When tetrakis(dimethylamido)hafnium adsorbed on a full inhibitor layer of 3-hexyne (bound by hexyne → C6H9* + ½ H2; 3.2 per nm²), less one molecule per cell, on distorted cubic TaN(100), bare (supercell area of 1.54 nm²) is calculated with r²SCAN+rVV10 (remark: the ideal slab's distortion is peculiar to this cell), the d_min(H_molecule–Ta_surface) is 2.28 Å, the height of the precursor Hf atom above the topmost heavy atom of the undisturbed layer is 0.8 Å and the net charge of the adsorbed molecule by Bader charge analysis is 0.04 e.
We ran rev-vdW-DF2//r²SCAN+rVV10 on the reaction O-H* + SiMe2Cl2 → O-SiMe2Cl* + HCl (SiMe2Cl2 = dichlorodimethylsilane) on amorphous Al2O3 with 7.2×10¹⁴ OH/cm² (supercell area of 1.11 nm²) (remark: r2SCAN+rVV10 missed its lab check on barriers; a lower path may exist; an adduct forms first, over the path's highest saddle; one patch of a glass that a learned potential made; the slab has a lower form) and found that its transition-state energy (relative to the separated reactants, after an earlier step) is -0.77 eV and its transition-state energy of an earlier step on adsorption (relative to the separated reactants) is -0.15 eV.